Computed values

Compound, Space group, Method, Electronic DOS in a window of about ±0.2 eV centered on the Fermi energy [states/eV per atom], Mean carrier speed at the Fermi energy [10⁵ m/s]
YTe, P-6m2, r²SCAN, 1.284, 2.819